| compound | space group | case | method | ⟨d_NN⟩ [Å] | z_max − z_min of the slab's atomic positions [Å] | minimum distance between any two atoms [Å] |
|---|---|---|---|---|---|---|
| Nb6Mo5Ru | Immm | (001) surface, 13.5 Å film | r2SCAN | 2.727 | 11.20 | 2.696 |